Simulation summary

Crystal & Space group & Theory & Volume [A^3/atom] \\
\hline
TaSc4PN4 & No. 71 & r²SCAN & 12.4 \\
HgCd5S3Te2Se & No. 8 & GGA-PBEsol & 28.4 \\
Ag3Ge & P63/mmc & PET-MAD-S 1.6 (machine-learned potential) & 17.3 \\
NiPt4RuSi4 & No. 6 & PET-OMat-S (machine-learned potential) & 14.5 \\
Sr4Ag & Fmmm & GGA-PBEsol & 41.7 \\
Pb2Sn2Au2Sr3 & No. 8 & MACE-MPA-0 (machine-learned potential) & 30.4 \\
Al4GaP2As3 & No. 44 & r²SCAN & 21.8 \\
NiCs2Cl5 & No. 107 & GGA-PBEsol & 31.5 \\
Pt8Zn4SiGe3 & Cm & r²SCAN & 16.6 \\
thortveitite-type Ca2As2O7 & - & HSE & 14.5 \\
Ni5In2Sn & Cmmm & r²SCAN & 14.0 \\
Fe3CrNb2 & No. 166 & GGA-PBEsol & 12.5 \\